Simulation summary

Compound & Symmetry & Method & Result & experiment \\
\hline
CdNi2F7 & P2_1/c & r²SCAN+U & ΔHf -2.16 eV/atom & - \\
γ-MnO(OH) & P21/c & r²SCAN+rVV10 & ΔHf -1.75 eV/atom & formation enthalpy = -577 kJ/mol (monoclinic, 298 K) \\
Ta2NbBr7 & I4/mmm & r²SCAN+D4 & ΔHf -1.02 eV/atom & - \\
YMg2Ga & Cmcm & r²SCAN & volume 22.8 Å^3/atom & - \\